## hexagonal Li₃N (101̄0) with a hexagonal LaSeF (101̄0) overlayer
r2SCAN+rVV10 results
interfacial work of separation: 1.31 J m⁻²
shortest interatomic distance across the interface: 1.86 angstrom
interface dipole potential: 1.37 eV

## cubic HfO₂ (110) with a cubic Gd₂Sn₂O₇ (110) overlayer
r2SCAN+rVV10 results
interfacial work of separation: 1.92 J m⁻²
shortest interatomic distance across the interface: 2.03 angstrom
interface dipole potential: -0.32 eV

## hexagonal WS₂ (0001) with a cubic GaAs (110) overlayer
r2SCAN+rVV10 results
interfacial work of separation: 0.25 J m⁻²
shortest interatomic distance across the interface: 3.38 angstrom
interface dipole potential: -0.05 eV

## YF₃ (111) (β-YF3 type)–Al (001) interface
r2SCAN+rVV10 results
remark: this method failed a lab check: a work of adhesion's change between two substrates
interfacial work of separation: 0.44 J m⁻²
W_ad (capped at 2γ_metal): 0.44 J m⁻²
contact angle: 130 deg

## SiO₂ (100) (I4̄2d) with a rhombohedral InBO₃ (101̄4) overlayer
r2SCAN+rVV10 results
interfacial work of separation: 1.15 J m⁻²
shortest interatomic distance across the interface: 1.67 angstrom
interface dipole potential: -0.60 eV

## rhombohedral Bi₄Te₃ (101̄4) with a rhombohedral La₂GeI₂ (0001) overlayer
r2SCAN+rVV10 results
interfacial work of separation: 0.19 J m⁻²
shortest interatomic distance across the interface: 3.87 angstrom
interface dipole potential: 0.37 eV

## orthorhombic Y₃Ge₄ (001) with a tetragonal TiAlN₂ (110) [rock salt (100)] overlayer
r2SCAN+rVV10 results
interfacial work of separation: 1.07 J m⁻²
shortest interatomic distance across the interface: 2.51 angstrom
CPD: -2.01 eV

## HfO₂ (101) (tetragonal zirconia structure)–Ru (0001) interface
r2SCAN+rVV10 results
remark: this method failed a lab check: a work of adhesion's change between two substrates
interfacial work of separation: 1.68 J m⁻²
W_ad (capped at 2γ_metal): 1.68 J m⁻²
contact angle: 119 deg

## orthorhombic Sb₂S₃ (100) with an orthorhombic YGe (111) overlayer
r2SCAN+rVV10 results
remark: this method failed a lab check: work of separation
interfacial work of separation: 1.12 J m⁻²

## CuAu(101) on TeO2(100) (paratellurite structure)
r2SCAN+rVV10 results
remark: this method failed a lab check: a work of adhesion's change between two substrates
interfacial work of separation: 0.39 J m⁻²
W_ad (capped at 2γ_metal): 0.39 J m⁻²
contact angle: 136 deg

## CdF₂ (111) (fluorite type)–Ni (001) interface
r2SCAN+rVV10 results
remark: this method failed a lab check: a work of adhesion's change between two substrates
interfacial work of separation: 1.05 J m⁻²
W_ad (capped at 2γ_metal): 1.05 J m⁻²
contact angle: 130 deg

## cubic HoNiSb (100) with a cubic Ge (100) overlayer
r2SCAN+rVV10 results
interfacial work of separation: 1.82 J m⁻²
shortest interatomic distance across the interface: 2.22 angstrom
interface dipole potential: 0.73 eV

## P4/mmm FeNi(100) on F-43m ScNiBi(110)
r2SCAN+rVV10 results
remark: this method failed a lab check: work of separation
interfacial work of separation: 3.07 J m⁻²

## tetragonal La₂O₂Te (103) with a tetragonal NbAs (101) overlayer
r2SCAN+rVV10 results
remark: this method failed a lab check: work of separation
interfacial work of separation: 1.07 J m⁻²

## tetragonal Li₂CN₂ (101) with a hexagonal CaIn₂P₂ (0001) overlayer
r2SCAN+rVV10 results
interfacial work of separation: 0.62 J m⁻²
shortest interatomic distance across the interface: 2.30 angstrom
interface dipole potential: 2.25 eV

## rhombohedral ZnGeO₃ (0001) with a tetragonal Hf₃Te₂ (001) overlayer
r2SCAN+rVV10 results
remark: this method failed a lab check: work of separation
interfacial work of separation: 0.51 J m⁻²

## VN (001) (rock salt type)–Re (0001) interface
r2SCAN+rVV10 results
interfacial work of separation: 2.75 J m⁻²
W_ad (capped at 2γ_metal): 2.75 J m⁻²
contact angle: 98 deg
interface distance d_int: 2.03 angstrom

## Ti-terminated Ti₅Si₃ (101̄1) (Mn5Si3 type)–Li (110) interface
r2SCAN+rVV10 results
interfacial work of separation: 1.84 J m⁻²
W_ad (capped at 2γ_metal): 1.10 J m⁻²
contact angle: 0 deg
interface distance d_int: 1.69 angstrom

## Al-terminated Ta₂AlC (0001) (211 MAX type)–Pd (111) interface
r2SCAN+rVV10 results
remark: this method failed its lab check
interfacial work of separation: 4.98 J m⁻²
W_ad (capped at 2γ_metal): 3.78 J m⁻²
contact angle: 0 deg

## monoclinic ZrSe₃ (001) with a hexagonal Ti₅Si₃ (101̄1) overlayer
r2SCAN+rVV10 results
remark: this method failed a lab check: work of separation
interfacial work of separation: 2.62 J m⁻²

## F-43m CdS(111)A on P-3m1 MgO2H2(0001)
r2SCAN+rVV10 results
interfacial work of separation: 0.42 J m⁻²
shortest interatomic distance across the interface: 2.30 angstrom
interface dipole potential: 1.32 eV

## orthorhombic Y₃Ge₅ (010) with an orthorhombic IrSi (011) overlayer
r2SCAN+rVV10 results
interfacial work of separation: 2.28 J m⁻²
shortest interatomic distance across the interface: 2.48 angstrom
CPD: 1.19 eV

## Im-3m Mo(111) on P-3m1 Ni2In3(0001)
r2SCAN+rVV10 results
interfacial work of separation: 4.15 J m⁻²
shortest interatomic distance across the interface: 2.73 angstrom
CPD: -0.35 eV

## tetragonal PdS (101) with a cubic ScPtSb (110) overlayer
r2SCAN+rVV10 results
interfacial work of separation: 2.22 J m⁻²
shortest interatomic distance across the interface: 2.51 angstrom
interface dipole potential: -1.13 eV

## CuPd(110) on MoN(0001) (δ-MoN structure)
r2SCAN+rVV10 results
interfacial work of separation: 2.72 J m⁻²
W_ad (capped at 2γ_metal): 2.72 J m⁻²
contact angle: 67 deg
interface distance d_int: 1.47 angstrom

## SnO₂ (101) (rutile type)–Bi (0001) interface
r2SCAN+rVV10 results
remark: this method failed a lab check: a work of adhesion's change between two substrates
interfacial work of separation: 0.66 J m⁻²
W_ad (capped at 2γ_metal): 0.62 J m⁻²
contact angle: 0 deg

## tetragonal CuAl₂ (101) with a tetragonal Ti₂N (210) overlayer
r2SCAN+rVV10 results
interfacial work of separation: 3.24 J m⁻²
shortest interatomic distance across the interface: 2.03 angstrom
CPD: -0.75 eV

## cubic Co₂MnGe (100) with a cubic LaS (100) overlayer
r2SCAN+rVV10 results
interfacial work of separation: 2.13 J m⁻²
shortest interatomic distance across the interface: 2.20 angstrom
CPD: -2.16 eV

## cubic CaO (100) with a cubic PbTe (100) overlayer
r2SCAN+rVV10 results
interfacial work of separation: 0.49 J m⁻²
shortest interatomic distance across the interface: 2.95 angstrom
interface dipole potential: 1.35 eV

## hexagonal Nb₄AlC₃ (0001) with a tetragonal CoPt (101) overlayer
r2SCAN+rVV10 results
interfacial work of separation: 4.82 J m⁻²
shortest interatomic distance across the interface: 2.54 angstrom
CPD: 0.43 eV

## tetragonal WSi₂ (110) with a hexagonal Hf₅Si₃ (0001) overlayer
r2SCAN+rVV10 results
interfacial work of separation: 3.49 J m⁻²
shortest interatomic distance across the interface: 2.32 angstrom
CPD: -1.19 eV

## orthorhombic AuSn₄ (010) with a cubic TaN (100) overlayer
r2SCAN+rVV10 results
interfacial work of separation: 1.08 J m⁻²
shortest interatomic distance across the interface: 2.53 angstrom
CPD: -1.21 eV